DFT results

| compound | space group | case | functional | remark | result |
|---|---|---|---|---|---|
| Al in place of one N atom 4.8 Å below the N-terminated ε-TaN(10-11) surface | - | - | RPBE on rescaled rev-vdW-DF2 geometries | the same calculation in rev-vdW-DF2 missed its lab check on pure metals | substitution energy (Al taken from solid Al, N returned to gaseous NH3 minus 3/2 H2) 7.32 eV |
| a-SiCN:H with 21 at.% H (modeled as Si₄₆N₃₂C₂₆H₂₈) | - | one He atom | r2SCAN+rVV10 | not checked against measurements; the glass is a bond-switching model | solution energy at the lowest site (from the free gas, negative if bound, median over 5 cells) -0.02 eV; solution energy at the lowest site with zero-point energy (from the free gas, negative if bound, median over 5 cells) -0.01 eV |
| low-density amorphous InGaZnO₄ (4.75 g/cm³) | - | In atom (neighbours O at 2.09, 2.18, 2.21, 2.29 and 2.29 Å; nearest metal Ga at 2.96 Å; 1.85 Å from the defect) at an O vacancy (charge +2; the missing O was bonded to 2 In and 1 Ga; nearest metals In at 1.9 Å, In at 2.5 Å, Ga at 2.7 Å, Ga at 3.4 Å and In at 3.8 Å) | LAK on r2SCAN geometries | such values missed their lab check, which had only other elements; a learned potential made the glass | quadrupole coupling C_Q of ¹¹⁵In -248 MHz; field-gradient asymmetry η 0.39 |
| the reaction CH4* → CH3* + H* on Rh(111) precovered with 6.0 CH3 per nm² | - | 1.01 nm² cell | harmonic transition-state theory on RPBE//rev-vdW-DF2 | the search may have missed a lower arrangement of the layer | log10 of the backward rate constant in s⁻¹ (300 °C, per site at unit coverages) 10.8; log10 of the reaction probability per collision from the gas (300 °C, if the layer doesn't block it) -10.8 |
| hexagonal La2O3 | P-3m1 | Si on La's site next to a vacancy of O, in its lowest form at each charge | HSE06 | it may have changed its form; not checked against measurements | change in formation energy at +2% biaxial strain in the (001) plane (charge +3, Fermi level at the valence band top) 489 meV |
| sapphire (Al₂O₃) | - | substitutional Na on the Al site, in its lowest form at each charge | HSE06 | the supercell may bias an open shell's anisotropy; not checked against measurements | lowest principal value of the elastic dipole (positive if it expands the crystal) (charge -1, Fermi level at the valence band top) 9.9 eV; middle principal value of the elastic dipole (positive if it expands the crystal) (charge -1, Fermi level at the valence band top) 15.7 eV; highest principal value of the elastic dipole (positive if it expands the crystal) (charge -1, Fermi level at the valence band top) 20.7 eV |
| pair of neutral C and Bi atoms in vacuum | - | lowest electronic state found, relative to the separate atoms | scalar-relativistic LDA | not checked against measurements; lacks spin-orbit coupling, which matters here | interaction energy (1.4 Å apart) 5.623 eV; interaction energy (1.5 Å apart) 1.100 eV; interaction energy (1.6 Å apart) -1.691 eV; interaction energy (1.8 Å apart) -4.137 eV; interaction energy (2 Å apart) -4.429 eV |
| monoclinic (P21/c) HfO2 with Al on 6.25% of the cation sites and Ta on 6.25% of the cation sites | - | stress-free, one quasi-random Hf28Al2Ta2O64 cell | r2SCAN+rVV10 | - | mean static permittivity (at fixed strain) 17.9; lowest principal static permittivity (at fixed strain) 14.8; middle principal static permittivity (at fixed strain) 18.7; highest principal static permittivity (at fixed strain) 20.2 |
| orthorhombic IrTa | Pmma | r2SCAN structure, axes b < c < a | LAK | - | mean Fermi velocity 5.32 ×10⁵ m/s |
| 4H-SiC | - | complex of substitutional As on the Si site and a missing C atom, 4H polytype, charge -1, on the C site with 4 Si at 1.89 Å and the Si site with 4 C at 1.89 to 1.90 Å, atom: Si with 3 C at 1.93 to 2.08 Å and 2 Si at 2.56 Å, 1.5 Å from the defect | PBEsol ΔSCF on r2SCAN geometries | such values missed their lab check; the frozen core may make Si's shifts 10 to 20% too large | core-level Si 2p binding-energy shift (relative to the same site in the perfect crystal) -0.71 eV; core-level Si 2p binding-energy shift (relative to the mean over Si's sites in the perfect crystal) -0.69 eV |
| Mo/o-Hf₀.₅Zr₀.₅O₂/Mo stack in short circuit ((001)-oriented Pca2_1 film, (110)-oriented metal) | - | 8 cation planes thick, ordered alloy, bcc Mo strained to fit the film, abrupt single-domain model, polarization counted from cubic fluorite, with 1/2 F added for each outermost cation at its top interface | TASK on r2SCAN+rVV10 geometries | not checked against measurements; such voltages were far off in lab checks, mostly with the wrong sign | built-in voltage (top electron barrier minus bottom, at zero displacement field) 0.00 V |
| Si4O5N2 on Si(001) | - | N atom (bonded to 3 Si at 1.69 to 1.72 Å; 4.9 Å from the defect's centre; 1.9 Å into the amorphous Si4O5N2 from the interface) at interstitial H (charge -1; 1.4 Å into the Si from the interface) in a stack | r2SCAN ΔSCF on HSE06 geometries | atoms' shifts narrowly missed their lab check; one small model of the interface | core-level N 1s binding-energy shift (relative to the same atom without the defect) -0.36 eV |
| bare Ru(0001) surface | - | reaction HfCl4 → HfCl3* + Cl* at a full inhibitor layer of butylamine (bound by BuNH2 → C4H10N* + ½ H2; 2.5 per nm²), 1.57 nm² cell, gas at 10 Pa | transition-state theory on rev-vdW-DF2//r2SCAN+rVV10 | not checked against measurements; the inhibitors move aside, over an unknown barrier; with estimated vibrations | log10 of the net rate per site in s⁻¹, ignoring competing reactions (150 °C) 4.2; log10 of the net rate per site in s⁻¹, ignoring competing reactions (250 °C) 3.4; log10 of the net rate per site in s⁻¹, ignoring competing reactions (350 °C) 0.9 |
| interstitial O in amorphous In-Ga-Zn-O with an In:Ga:Zn atomic ratio of 4:2:3 | - | at a site where it rests at charge 0 as a peroxide ion, with O bonded to In at 2.12 Å, In at 2.20 Å, In at 2.55 Å, and O bonded to Zn at 1.94 Å, In at 2.18 Å, Ga at 2.23 Å | HISS | a learned potential made the glass; not checked against measurements, and a related check on crystals missed; a single hole may be bound too weakly; one site in one model; includes a lasting rearrangement of the glass | transition level below conduction band (0/-1) 0.64 eV; transition level below conduction band (-1/-2) 1.75 eV; transition level above valence band (0/-1) 2.68 eV; transition level above valence band (-1/-2) 1.56 eV |
| electron-impact cracking of TaO₂H gas to TaO₂⁺ + H + 2e⁻ | - | - | PBE0-D3(BJ)//ωB97X-D3(BJ) | not checked against measurements | thermochemical threshold energy at 0 K 11.61 eV |
| amorphous Ga-Zn oxide (Ga:Zn = 1:5) | - | O atom (bonded to 1 Ga and 2 Zn; 3.84 Å from the defect) at an O vacancy (charge +2; the missing O was bonded to 4 Zn; nearest metals Zn at 2.3 Å, Zn at 2.7 Å, Zn at 2.8 Å, Zn at 3.4 Å and Zn at 3.7 Å) | r2SCAN | such values missed their lab check; a learned potential made the glass | quadrupole coupling C_Q of ¹⁷O 5.54 MHz; field-gradient asymmetry η 0.49 |
| hydroxylated m-HfO₂(1̄11) with 2.3 terminal and 2.3 bridging OH groups per nm² | - | band of the O-H stretch of OH bonded to two Hf (one mode per cell) at the reacting site after the step OH* + EtSH → SEt* + H2O, 1.3 nm² cell | PBEsol | such values missed their lab check in r2SCAN+rVV10; the product may have lower forms | harmonic wavenumber 3678 cm-1 |
| non-crystalline SiOCN with 11 atom % H (represented by Si₄₀O₄₀N₁₈C₁₀H₁₄) | - | reaction Si-N + HCl → Si-Cl + H-N of one molecule with one Si-N bond, at one 1.69 Å bond picked for a low transition state, with the attacked Si bonded to 2 O and 2 N, and the leaving N to 1 H and 2 Si at angles of 117° and 135° to the bond | rev-vdW-DF2 on r2SCAN+rVV10 geometries | barely checked against measurements; the glass is a bond-switching model; probably about 0.2 eV too low, to judge by coupled cluster on molecules; the highest of 2 saddles; the attacked bond doesn't fully break; a higher saddle may lie on the way | transition-state energy (relative to the free gas and the empty glass) 0.29 eV; activation barrier (from the molecule's lowest state beside the bond) 0.83 eV |
| Ge(001) surface with a 2×1 surface unit cell and H termination | - | reaction H* + H* → H2(g) (recombinative desorption; both atoms leave one Ge atom) with both atoms from the first of two neighbouring top atoms that aren't dimerised (GeH-H and SnH-H), 2.56 nm² cell | rev-vdW-DF2//r2SCAN+rVV10 | not checked against measurements | reaction energy (to the separated products) 0.37 eV; reaction energy (to the adsorbed products, before desorption) 0.62 eV |
| polar Pca2₁ phase of ZrO₂ with 6.25 cat.% Er and compensating vacancies on 1.56% of O sites | - | (111) film at +2% biaxial strain, one quasi-random Zr30Er2O63 cell, single domain, axis 1 the long one and 3 along the polarization as counted from fluorite | r2SCAN | not checked against measurements | elastic constant C11 255 GPa; elastic constant C22 354 GPa; elastic constant C33 359 GPa; elastic constant C23 108 GPa; elastic constant C13 67 GPa; elastic constant C12 89 GPa |
| orthorhombic Sn₂Ta | Fddd | r2SCAN structure, axes a < b < c | r2SCAN with spin–orbit coupling | - | ballistic conductance per area (across the (001) plane) 0.314 ×10¹⁵ S/m²; ballistic conductance per area (across the (100) plane) 0.371 ×10¹⁵ S/m²; ballistic conductance per area (across the (010) plane) 0.406 ×10¹⁵ S/m²; ballistic conductance per area (across the (110) plane) 0.387 ×10¹⁵ S/m²; ballistic conductance per area (across the (101) plane) 0.365 ×10¹⁵ S/m²; ballistic conductance per area (across the (011) plane) 0.402 ×10¹⁵ S/m² |
| the aqueous cleavage of the Si-N bond of Si(NH2)3-NH2 (a cluster model of silicon nitride) by water (helped by H2PO4⁻) | - | 3 further explicit waters, etchant at 1 mol/L, associative path | LC-ωPBE-D3(BJ)/SMD//B3LYP-D4 | this method missed its lab check | Gibbs energy of the reactant complex relative to the separated reactants (25 °C) 4.4 kJ/mol; Gibbs energy of the first transition state relative to the separated reactants (Si-O forms, 25 °C) 22.0 kJ/mol; Gibbs energy of the first intermediate relative to the separated reactants (adduct, 25 °C) -25.4 kJ/mol; Gibbs energy of the second transition state relative to the separated reactants (2 H transfers, 25 °C) -12.1 kJ/mol; Gibbs energy of the second intermediate relative to the separated reactants (adduct, 25 °C) -58.7 kJ/mol; Gibbs energy of the third transition state relative to the separated reactants (Si-O forms, 25 °C) 16.6 kJ/mol |
| clean TiN(100) slab | - | N atom (in C2H6N; bonded to 2 C, and to Ti of the surface) of the adsorbed product of the step Hf(NMe2)4 → Hf(NMe2)3* + NMe2*, coverage 0.86 per nm² | RPBE ΔSCF on r2SCAN+rVV10 geometries | not checked against measurements; the program warned about the relaxation's electronic state; the product may have lower forms; the hole is probably overscreened in this small cell | core-level N 1s binding-energy shift (relative to N bonded to 2 C and Hf in gaseous Hf(NMe2)4, after adding the adsorbate-free surface's work function) -2.32 eV |
| otherwise adsorbate-free Si₀.₇₅Ge₀.₂₅(001) 2×1 surface, epitaxially strained to Si (−1.0%) | - | reaction Cl* + H* → HCl(g) (recombinative desorption) at neighbouring atoms of two dimers in one row (Si-Cl and Ge-H), 2.36 nm² cell | rev-vdW-DF2//r2SCAN+rVV10 | not checked against measurements; one random arrangement of the alloy | reaction energy (to the separated products) 1.88 eV |
| threefold-coordinated N with a dangling bond (bonded to two Si and one Ga) near Si₃N₄/Al₀.₂₅Ga₀.₇₅N interfaces on polar Al₀.₂₅Ga₀.₇₅N faces | - | 1.4 Å into the amorphous Si3N4 from interface 1, the metal face, (0001), of Al0.25Ga0.75N against Si3N4 | r2SCAN | one site in one model; shallow levels aren't counted | stable charge across the gap of Al0.25Ga0.75N -1 e |
| wurtzite Al₀.₇₅Sc₀.₂₅N doped with 12.5% Gd on the cation sites | - | stress-free, one quasi-random Al30Sc12Gd6N48 cell, lowest unconstrained path found for polarization reversal in 48 formula units | LDA | not checked against measurements | switching barrier 50.1 meV per formula unit |
| amorphous TiO₂ film surface with an areal OH density of 4.1/nm² | - | reaction O-H* + Hf(NMe2)4 → O-Hf(NMe2)3* + HNMe2 (Hf(NMe2)4 = tetrakis(dimethylamido)hafnium) at a full inhibitor layer of aniline (bound by aniline + OH* → C6H6N* + H2O; 2.7 per nm²), less one molecule per cell,, 1.46 nm² cell | HSE06-D3(BJ)//r2SCAN+rVV10 | not checked against measurements; from a constrained structure, not a true saddle; one patch of a glass that a learned potential made | transition-state energy (relative to the separated reactants) -1.69 eV; activation barrier (from the adsorbed state) 0.60 eV; shift of the transition-state energy by the inhibitor (inhibited less uninhibited surface, each at its best site) 0.63 eV |
| the gas-phase dissociative ionization e⁻ + HfCl3(OAc) → HfCl3 + OAc⁺ (rearranged) + 2 e⁻ | - | - | PBE0-D3(BJ)//ωB97X-D3(BJ) | not checked against measurements | thermochemical threshold energy at 0 K 13.34 eV |
| NaCl-type ZnO with Cd substituting 33.3% of the cations | - | stress-free, one quasi-random Zn32Cd16O48 cell | r2SCAN+rVV10 | - | effective coordination number of Zn 5.7; mean bond length of Zn 2.142 Å; effective coordination number of Cd 5.9; mean bond length of Cd 2.290 Å; effective coordination number of O 5.6; mean bond length of O 2.181 Å |
| reaction Zr(N(CH3)2)* → Zr* + N(CH3)2* on Si-terminated ZrSi2(021) (axes c < a < b) | - | - | optB88-vdW//rev-vdW-DF2 | this method puts whole depositions too far uphill | reaction energy (each species adsorbed separately) 0.12 eV |
| the reaction SiH2F2* → SiH2F* + F* on Si-terminated IrSi(011) (axes b < a < c) | - | - | optB88-vdW//rev-vdW-DF2 | the same calculation in rev-vdW-DF2 missed its lab check; the path may rise further; only an estimate, as no saddle converged | activation barrier from the adsorbed reactant 0.61 eV; energy of the transition state relative to the gas-phase reactant 0.28 eV |
| strained Si₀.₅Ge₀.₅(001)-(2×1):H, lattice-matched in plane to Si (−2.0%), with the reaction site excluded from the H coverage | - | reaction SiH2Cl2(g) → SiH2Cl* + Cl* (dissociative adsorption) at the two atoms of one dimer (bare Si and bare Si), 2.36 nm² cell | r2SCAN+rVV10 | one random arrangement of the alloy | length of the new Si-Si bond in the product 2.33 Å; length of the new Cl-Si bond in the product 2.08 Å |